| Compound | Symmetry | Case | Method | Remark | Result |
|---|---|---|---|---|---|
| AlGa$_4$InSb$_6$ | Cm | (0 1 0) surface, 6.5 Å film | DFT (PBEsol) | - | specific surface energy 0.48 J/m^2 |
| NiTi$_2$ | Fd$\bar{3}$m | Sc replacing Ti (ScTi) (6-fold site), 1 in 16 | DFT (PBEsol) | - | unit cell dimension a 11.21 Å; average distance from the impurity site to the 6 nearest atoms 2.575 Å; volume change per atom 1.769 % |
| Nb$_2$W | - | (001)-oriented film, about 10 Å thick, with Ta for the outermost Nb | LDA (VWN) | - | D(E) averaged from about 0.2 eV below to about 0.2 eV above E$_F$ 1.106 states/eV per atom |
| Co$_2$Ni$_5$Pd$_2$ | C2/m | - | DFT (r2SCAN) | - | net spin moment 0.92 μB/atom |
| Nb$_2$SSe$_2$Sn$_2$Te$_5$ | Cm | - | r2SCAN+D3(BJ) | - | D(E) averaged from about 0.4 eV below to about 0.4 eV above E$_F$ 0.361 states/eV per atom |
| Al$_2$COSc$_6$ | Fm$\bar{3}$m | neutral Al self-interstitial (Al$_\text{i}$), 30-atom cell | DFT (PBEsol) | - | D(E) averaged from about 0.4 eV below to about 0.4 eV above E$_F$ 0.524 states/eV per atom |
| AgAuK$_2$O$_4$ | Amm2 | (0 1 0) surface, 10.7 Å film | MACE-MPA-0 (machine-learned potential) | - | specific surface energy 0.24 J/m^2 |
| Mo$_5$W$_2$ | I4/mmm | - | r2SCAN+SOC | - | atomic volume 15.7 Å³ per atom |
| ordered CaS$_{0.8}$Se$_{0.2}$ | C2/m | (0 1 0) surface, 4.0 Å film | DFT (r2SCAN) | - | calculated direct gap E$_g$,dir 3.261 eV |
| HfPt$_2$S$_2$Se$_4$ | C2/m | - | rVV10 | - | harmonic mean of the directional hole effective masses 0.605 m_e; Hill-averaged shear modulus G$_H$ 21.08 GPa; E$_{VRH}$ 53.88 GPa; Poisson's ratio (Hill) 0.278 |
| CaLa$_2$PdPt$_2$Sn$_3$ | Amm2 | (0 1 0) surface, 13.1 Å film | vdW-DF2 | doubtful: it includes the strain energy of another functional's geometry | specific surface energy 0.77 J/m^2 |
| W2Co3Ni3 | R32 | - | r2SCAN+rVV10 | - | D(E) averaged from about 0.2 eV below to about 0.2 eV above E$_F$ 0.650 states/eV per atom |